First-principles data

The (11-20) surface of Ag3BiS3 (R3c) (ending in Ag over AgS2) was studied in r2SCAN, where its surface relaxation Δz of the outer Ag atoms (relative to the slab center, outward positive) equals -0.75 Å.